Computed values

tetragonal BiCl2F (P4/mmm, #123) | r2SCAN meta-GGA (remark: doubtful: the cell and its end members may not have kept one structure) | energy of mixing from BiF3 and BiCl3 in the Pm-3m structure: -5.512 meV/atom
tetragonal Bi2Cl5F (I4/mmm, #139) | GGA-PBEsol (remark: doubtful: the cell and its end members may not have kept one structure) | energy of mixing from BiF3 and BiCl3 in the Pm-3m structure: 14.75 meV/atom
tetragonal BiClF2 (P4/mmm, #123) | PET-MAD-S 1.6 (machine-learned potential) (remark: doubtful: the cell and its end members may not have kept one structure) | energy of mixing from BiF3 and BiCl3 in the Pm-3m structure: -5.883 meV/atom